compound	case	functional	remark	net areal density of Nb atoms added per cycle at 100 °C [atoms/nm²]	net areal density of Si atoms added per cycle at 100 °C [atoms/nm²]	net areal density of Nb atoms added per cycle at 200 °C [atoms/nm²]	net areal density of Si atoms added per cycle at 200 °C [atoms/nm²]	net areal density of Nb atoms added per cycle at 300 °C [atoms/nm²]	net areal density of Si atoms added per cycle at 300 °C [atoms/nm²]
thermal ALD of NbSi2 on Si-terminated NbSi2(10-12) from NbCp(CO)4, then SiH2Cl2	doses: 10 Pa for 2 s then 100 Pa for 10 s, with 5 s purges	a mean-field microkinetic model on RPBE//rev-vdW-DF2 (worse than guessing on published processes)	this model missed its lab check; the model has no sink for the precursor's carbon, so any that stays limits growth; saturation is unsure, as dense layers rebuild the surface; no growth of NbSi2; that may be false, as this functional puts deposition too far uphill	0.00	0.00	-0.0054	-0.011	0.00	0.00